First-principles data

We ran HSE06 hybrid DFT on Fe_W + H adatom pair in a suspended 2H-WS2 monolayer (remark: such sites, shapes and spins missed their lab check) and found that its d_min(Fe–S) in charge state +1 is 2.32 angstrom, its atomic charge of Fe by Bader partitioning, total charge +1 is 1.06 e, its d_min(H–S) in charge state +1 is 1.35 angstrom, its H atom height h relative to the outer atomic plane of the sheet at charge +1 is 1.15 angstrom, its atomic charge of H by Bader partitioning, total charge +1 is 0.06 e and its net spin magnetic moment (q = 0) is 3 μ_B.